Simulation summary

r2SCAN gives Lu incorporated on the Hf sublattice (LuHf) in Mg2HfSnO6 [R3, no. 146] (1 in 4) (remark: doubtful) a mean dopant-site bond length (CN = 6) of 2.182 angstrom.
HSE06 gives a neutral Al-site vacancy (VAl) in In2AlP3 [C2221, no. 20] (24-atom cell) a computed width of the largest electronic gap close to EF of 1.679 eV and a computed electronic gap between occupied and empty levels of 0.000 eV.
r2SCAN gives YScIrNi [F-43m, no. 216] a cell length a of 6.592 angstrom, a theoretical density of 8.923 g cm⁻³, an average nearest-neighbor distance ⟨dNN⟩ of 2.854 angstrom and a minimum atomic pair distance r_min of 2.854 angstrom.
HSE06 gives Sc3RhGaAl2SnGe [Pm] a heat of formation of -0.88 eV/atom.
LDA gives the (010) surface of TiNbMo4 [Cmmm] (14.3 Å film) (remark: doubtful) a density of states within about 0.2 eV of the Fermi energy of 1.190 states/eV per atom.
LDA (VWN) gives a (10-10) surface slab of La2Ir (about 11 Å thick, with Ce for the outermost La) a density of states within about 0.2 eV of the Fermi energy of 3.322 states/eV per atom, a spin polarisation near the Fermi level of 67.77 % and a largest local magnetic moment (spin contribution) of 0.818 μB.
WC predicts that Ga incorporated on the Al sublattice (GaAl) in CrCuAl [P4/nmm, no. 129] (1 in 8) (remark: doubtful: it includes the strain energy of another functional's geometry) has a substitution energy E_sub of 0.33 eV.
PBEsol predicts that the (110) surface of Cs2PtF6 [Fm-3m] (12.7 Å film) has an EA of 4.04 eV.
PBEsol predicts that Se incorporated on the Te sublattice (SeTe) (5-fold site) in a sheet of InSbTe2 (1 in 16) has a density of states within about 0.4 eV of the Fermi energy of 0.301 states/eV per atom.
PBEsol predicts that the (11-20) face of Au3Cu [R-3m, no. 166] (5.7 Å film) has a surface formation energy of 1.31 J/m².
PBEsol predicts that a neutral Hf antisite on the Ti site (HfTi) in Cr2TiHf2N5 [R-3m, no. 166] (40-atom cell, from the pure elements) has a ΔEf of 0.20 eV.
HSE06 predicts that a neutral P-site vacancy (VP) (site 1 of 3) in ordered InP0.5Sb0.5 [Pm, no. 6] (24-atom cell, from the pure elements) (remark: doubtful: it includes the strain energy of another functional's geometry) has a ΔEf of 2.27 eV.
r2SCAN+D3(BJ)-ATM gives a neutral In-site vacancy (VIn) (site 2 of 4) in In4Al3P6As [R3m, no. 160] (42-atom cell) (remark: doubtful) a net spin magnetic moment per cell of 0.250 μB and a largest local magnetic moment (spin contribution) of 0.078 μB.
PBEsol predicts that MgSc2Pd3 [P-3m1] has a density of states within about 0.4 eV of the Fermi energy of 0.577 states/eV per atom.
HSE06 predicts that a neutral Cu antisite on the Mn site (CuMn) in MnCu3Te4 [P-43m, no. 215] (32-atom cell) (remark: doubtful) has a net spin magnetic moment per cell of 5.902 μB.
MS-B86bl predicts that Hf substituting for Ti (site 3 of 3) in Ti5CrN6 [C2/m] (1 in 15) (remark: not the ground state) has a density of states within about 0.4 eV of the Fermi energy of 0.377 states/eV per atom, a spin polarisation near the Fermi level of -0.37 %, a net spin magnetic moment per cell of 7.469 μB and a largest local magnetic moment (spin contribution) of 2.384 μB.